compound & space group & case & theory & remark & ΔE$_f$ [eV] \\
\hline
Ga$_5$Rh$_2$ & No. 2 & neutral missing gallium atom (12-fold site), 28-atom cell, Rh-rich & HSE06 hybrid DFT & doubtful: it includes the strain energy of another functional's geometry & 0.40 \\
NbTiY$_2$Si$_2$ & No. 115 & neutral missing titanium atom, 24-atom cell, from the pure elements & r2SCAN meta-GGA & - & 3.06 \\
KCsSiH$_6$ & No. 216 & neutral potassium self-interstitial, 72-atom cell, from the pure elements & DFT (PBEsol) & doubtful & 0.73 \\
Ba4Ga & I4/m & neutral Ba vacancy, 25-atom cell, Ga-rich & MACE-MPA-0 (machine-learned potential) & - & 0.61 \\
SnLa$_4$SbSe$_2$ & No. 10 & neutral antimony-on-selenium antisite (site 2 of 2), 32-atom cell, from the pure elements & DFT (PBEsol) & doubtful & 1.64 \\
Al$_6$Ni$_3$Pt$_2$Ir & No. 99 & neutral missing platinum atom (next to 8 Al, 1 Ni and 5 Pt), 48-atom cell, from the pure elements & HSE06 hybrid DFT & doubtful: it includes the strain energy of another functional's geometry & 1.58 \\
PdPt$_{14}$Ru & No. 123 & neutral missing platinum atom (site 2 of 5), 32-atom cell, from the pure elements & GAM & doubtful: it includes the strain energy of another functional's geometry & 1.24 \\
WTiMo2S8 & P3m1 & neutral S vacancy (site 2 of 8), 36-atom cell, from the pure elements & rVV10 & - & 3.11 \\